Computed values

## rock-salt barium oxide (No. 225), -0.5% biaxial strain parallel to (110)
WC results
calculated E$_{gap}$: 1.87 eV
experiment: unstrained BaO (Fm-3m): band gap = 3.8 eV

## L12 zirconium trialuminide (No. 221), cell parameters taken from ZrPt$_3$
DFT (r2SCAN) results
min. optical phonon freq. at Γ (imag. as negative): 236.1 1/cm

## chalcopyrite silver aluminum telluride
DFT (r2SCAN) results
remark: without LO-TO splitting
maximum zone-center phonon frequency (no LO-TO splitting): 313 1/cm

## CdZn3Se3Te (P3m1)
DFT (PBEsol) results
remark: without LO-TO splitting
maximum zone-center phonon frequency (no LO-TO splitting): 222 1/cm

## tellurium (No. 152), -0.5% strain applied along the [0001] axis
PET-OMat-S (machine-learned potential) results
min. optical phonon freq. at Γ (imag. as negative): 76.26 1/cm

## GaAl$_2$N$_3$ (No. 164), at p = 6 GPa
PBEsol on HSE06 bands + spin-orbit coupling results
electron mobility averaged over all directions at 300 K: 551.0 cm2/V·s
basal-plane electron mobility at 300 K: 534.1 cm2/V·s
electron mobility along the c axis at 300 K: 584.9 cm2/V·s
μ$_p$ at 300 K (isotropic average): 34.49 cm2/V·s
hole mobility in the ab plane at 300 K: 35.97 cm2/V·s
mobility of holes in the c direction at 300 K: 31.54 cm2/V·s

## MoPd$_6$Al (No. 123)
EAM (force field) results
average volume per atom: 15.4 A^3/atom

## CaGaAsO (No. 186)
DFT (PBEsol) results
min. optical phonon freq. at Γ (imag. as negative): 55.04 1/cm

## ordered TiW$_{0.5}$Mo$_{0.5}$SSe$_3$ (No. 25), -2% biaxial strain parallel to (010)
r2SCAN+D3(BJ) results
cell parameter a: 3.256 Å
unit-cell edge length b: 12.79 Å
cell parameter along the c axis: 5.737 Å
D$_{calc}$: 6.352 g/cm³
mean NN distance: 2.475 Å
minimum first-shell distance around W: 2.516 Å

## Na2SnF6 (P-31m)
SG4 results
electron effective mass: 0.69 m_0

## ScGaAl (No. 51)
DFT (PBEsol) results
mean density of states in a window of roughly ±0.2 eV centred on E$_F$: 0.384 states/eV per atom
shear modulus (VRH average): 65.00 GPa
modulus of elasticity (Hill average): 157.1 GPa
ν$_{VRH}$: 0.209
v$_L$ (polycrystal): 6.272 km s⁻¹
transverse elastic wave velocity in the polycrystal: 3.805 km s⁻¹

## AcTlSe$_2$ (No. 166)
DFT (PBEsol) results
remark: doubtful
electron effective mass: 0.21 m_0

## CdSe (Fm-3m), +2% biaxial strain in the (001) plane, other dimensions held
HSE12 results
strain energy E$_s$: 8.722 meV atom⁻¹
average in-plane stress (tensile positive): 2.873 GPa

## CuPdSrGe2 (I-4m2)
optB88-vdW results
ΔH$_f$: -0.55 eV/atom

## InBP$_2$ (No. 26)
PBEsol+D3(BJ) results
average volume per atom: 17.0 A^3/atom

## NbTi$_2$C$_2$N (No. 156)
SCAN results
ΔH$_f$: -1.18 eV/atom

## Pb$_3$Sn$_3$S$_2$Se$_4$ (No. 164), +2.25% strain applied along the [1$\bar{1}$00] axis
DFT (PBEsol) results
min. optical phonon freq. at Γ (imag. as negative): 17.19 1/cm

## BaSiP2O8 (C2/m), at 3 GPa
DFT (PBEsol) results
remark: without LO-TO splitting
maximum zone-center phonon frequency (no LO-TO splitting): 1197 1/cm

## Rb$_2$K$_2$BeP$_2$ (No. 166)
DFT (LDA) results
average volume per atom: 31.5 A^3/atom

## SrPb$_5$Se$_6$ (No. 12)
DFT (r2SCAN) results
calculated lowest direct bandgap: 1.229 eV

## CaLiIn$_5$ (No. 123), cell parameters taken from CaZnIn$_5$
DFT (PBEsol) results
mean density of states in a window of roughly ±0.2 eV centred on E$_F$: 0.470 states/eV per atom

## BeZnTe$_2$ (No. 8)
DFT (r2SCAN) results
average volume per atom: 25.5 A^3/atom

## Zn$_7$Se$_2$S$_4$Te (No. 8)
DFT (PBEsol) results
electron effective mass: 0.13 m_0

## Ni$_4$TiGe$_3$ (No. 229)
DFT (r2SCAN) results
D$_{calc}$: 8.307 g/cm³
mean NN distance: 2.533 Å
cell parameter a: 5.849 Å
mean Ti-site bond distance (CN = 8): 2.533 Å